DFT results

La3MnGaS7 (P63), As substituting for S (site 1 of 3), 1 in 14 by PBEsol+DMFT (remark: not the ground state) → max. long-lived d moment (PM state) 4.608 μ_B, maximum short-time (τ = 0) d-shell moment 4.652 μ_B
(11-20)-oriented TiNbCAs surface (P-6m2), 6.5 Å thick layer by optB88-vdW (remark: doubtful: it includes the strain energy of another functional's geometry) → surface energy γ 2.40 J m-2
Cu2ZnSiS4 (Pmn21), W substituting for Si, 1 in 4 by DFT-PBEsol (remark: doubtful: two programs disagree under PBEsol) → highest spin magnetic moment among all atomic sites 0.963 μ_B
Na2UO3 (C2/m) by HISS → net magnetic moment μ 0.33 Bohr magnetons per atom
LaZnSi (P63/mmc), In_Zn, 1/12 substitution by SG4 → DOS within ~0.4 eV of E_F 0.586 states/eV per atom
In2GaN3 (P31m), neutral V_In (site 2 of 2), cell size N_atoms = 36 by TASK → M_tot per cell 3 μ_B, highest spin magnetic moment among all atomic sites 0.612 μ_B
scheelite-type YVO4 (I41/a), (101) surface, 4.6 Å film by DFT-HSE06 → valence band maximum below the vacuum level 7.91 eV
Fe4CoNi3B4 (Amm2) by MACE-MPA-0 (machine-learned potential) → G_VRH 120.2 GPa, Hill Young's modulus E_H 307.2 GPa, highest phonon frequency at q = 0 for the cell used in the calculation 501.8 cm-1, alloy formation enthalpy from the Amm2 parent compounds Co5Ni3B4 and Fe5Ni3B4 -5.627 meV/atom, Poisson's ratio from the Hill-averaged bulk and shear moduli 0.277, polycrystalline longitudinal sound velocity 7.071 km/s